Simulation summary

Task: estimate the optB88-vdW on rev-vdW-DF2 geometries result for an ordered monolayer of the phosphonic acid C11H25O3P (R-PO(OH)2 → RPO3H* + H*, R = undecyl, H* on a surface anion) on bare AlN(10-10) (4.32 molecules per nm², 2 per cell) (remark: not checked against measurements; protons moved, so the layer isn't quite the equation's product; the molecules pull a cation off the surface, and may etch it).
Answer: average reaction energy per adsorbate (uncoated surface and gas as reference, negative = favourable) -7.00 eV

Task: estimate the rev-vdW-DF2 result for subsurface interstitial H under the Ni-terminated δ-Ni2Si(100) surface (in the b < a < c setting, the most weakly bound of 5 H adatoms per cell (9.6 nm⁻²), in its most stable site up to 2.15 Å beneath the surface, the others remaining adsorbed) (remark: this method missed its lab check on pure metals; reference state: metastable, as a structure with two adatoms bonded lies lower).
Answer: relative energy vs. surface H 0.84 eV

Q: What does DFT-r2SCAN give for an O atom (neighbours Ga at 1.89 Å (which has 5 O), In at 2.12 Å (5 O), In at 2.34 Å (6 O), In at 2.42 Å (4 O); 2.52 Å from the defect) at an O vacancy (charge 0; the missing O was bonded to 2 In, 1 Ga and 1 Zn; nearest metals In at 1.9 Å, Ga at 2.2 Å, Zn at 2.4 Å, In at 2.8 Å and Ga at 3.5 Å) in amorphous In-Ga-Zn oxide (In:Ga:Zn = 2:3:1) (remark: not checked against measurements; a learned potential made the glass; with the core hole its sign may differ)?
A: The initial-state contribution to the O 1s binding energy shift from the average over O atoms in the defect-free film is 0.47 eV and the initial-state O 1s core-level shift (CLS) from the same atom's binding energy in the pristine structure is 0.58 eV.

Task: estimate the DFT-r2SCAN result for Ga replacing Zr complexed with N replacing O in monoclinic zirconia in P21/c (charge +2, on the O site with 3 Zr at 2.05 to 2.16 Å, atom: Ga with 4 O at 1.89 to 1.99 Å and 1 N at 1.91 Å, part of the defect).
Answer: Ga Bader charge q (ground state) 1.89 e

Task: estimate the DFT-HSE06 result for a N-on-B antisite complexed with a N-on-B antisite in h-boron nitride in P63/mmc (at the measured lattice, charge -1, spin 1/2, about C1 symmetry, nucleus: B with 3 N at 1.46 to 1.49 Å, 2.5 Å from the atom with the most spin) (remark: a lower, rearranged state exists).
Answer: nuclear quadrupole coupling constant of ¹¹B 2.97 MHz, ηQ 0.10, net unpaired spin inside the atomic Voronoi polyhedron 0.014 electrons, spin-up minus spin-down s occupation in the atom's PAW sphere 0.002 electrons and p contribution to the site's PAW-sphere spin magnetisation 0.007 electrons

Task: estimate the DFT-r2SCAN result for tetragonal (P42/nmc) ZrO2 with V on 6.25% of the cation sites and N on 3.12% of the anion sites (stress-free, one quasi-random Zr30V2O62N2 cell) (remark: not checked against measurements).
Answer: smallest pseudocubic lattice constant 5.084 angstrom, second-longest pseudocubic lattice parameter 5.088 angstrom and max(apc, bpc, cpc) 5.240 angstrom

Task: estimate the G0W0@ωB97X-D3(BJ)//ωB97X-D3(BJ) result for gaseous GeH3(NEtMe) (name: (ethylmethylamino)germane).
Answer: electron binding energy of occupied level 7, numbered downward from the highest with degenerate levels taken together 14.9 eV, electron binding energy of occupied level 8, numbered downward from the highest with degenerate levels taken together 15.8 eV, electron binding energy of occupied level 9, numbered downward from the highest with degenerate levels taken together 18.3 eV and electron binding energy of occupied level 10, numbered downward from the highest with degenerate levels taken together 19.6 eV

Task: estimate the RPBE//rev-vdW-DF2 result for the reaction Hf(N(CH3)2)3(NH2)(Cp)* → Hf(N(CH3)2)3(Cp)* + NH2* on Hf/N-terminated HfN(100) (remark: only an estimate, as no saddle converged).
Answer: intrinsic activation energy of the surface step, from the adsorbed reactant 0.83 eV

Q: What does G0W0@ωB97X-D3(BJ)//ωB97X-D3(BJ) give for gaseous HfF2(NMe2)2 (name: bis(dimethylamido)difluorohafnium) (remark: not checked against measurements)?
A: The electron binding energy of occupied level 13, numbered downward from the highest with degenerate levels taken together is 20.2 eV, the electron binding energy of occupied level 14, numbered downward from the highest with degenerate levels taken together is 23.2 eV, the electron binding energy of occupied level 15, numbered downward from the highest with degenerate levels taken together is 27.4 eV and the electron binding energy of occupied level 16, numbered downward from the highest with degenerate levels taken together is 34.6 eV.

Q: What does rev-vdW-DF2 give for Al(CH3CH(CH2)CH3)2F → Al(CH3CH(CH2)CH3)2 + F (all species adsorbed, NiAl(100), Al termination) (remark: this method puts whole depositions too far uphill)?
A: The reaction energy E_rxn, non-interacting separate adsorbates is 0.03 eV.

Task: estimate the ωB97M-V/SMD//B3LYP-D4 result for hydrolysis of the Ge–O bond of Ge(OH)3-OSiH3 (a cluster model of SiGe oxide) in aqueous solution (associative route in pure H₂O, 6 explicit waters in addition to the reactants) (remark: this method missed its lab check).
Answer: Gibbs free energy of association of the separated reactants into the reactant complex at 25 °C 13.9 kJ mol⁻¹, ΔG(INT1, adduct) at 25 °C relative to separated reactants 23.8 kJ mol⁻¹, free energy of intermediate 2 (an adduct) with respect to the isolated reactants at 25 °C 39.5 kJ mol⁻¹, relative Gibbs energy of the third transition state (hydrogen transfer, 25 °C, separated reactants = 0) 44.0 kJ mol⁻¹, relative free energy ΔG of the adduct INT3 at 25 °C with the separated reactants as reference 40.3 kJ mol⁻¹ and TS4 Gibbs energy ΔG referenced to the separate reactants at 25 °C (Ge–O bond rupture) 40.9 kJ mol⁻¹

Q: What does PBEsol ΔSCF on HSE06 geometries give for a Zr atom (bonded to 5 O at 1.98 to 2.14 Å; 2.2 Å from the defect's centre; 1.0 Å into the amorphous ZrO2 from the interface) at an O vacancy (charge +2; 0.1 Å into the amorphous Al2O3 from the interface) in a stack of a-ZrO2 on a-Al2O3 (remark: atoms' shifts narrowly missed their lab check; one small model of the interface; includes a wider rearrangement of the stack; atoms move off their sites; the defect has rebonded away from its first site)?
A: The defect-induced shift in the Zr 3d binding energy of the same atom is 0.48 eV, the Zr 3d ΔBE, initial-state part (with defect minus without, same atom) is 0.42 eV and the screening part of the defect-induced Zr 3d core-level shift (same atom, with vs. without the defect) is 0.06 eV.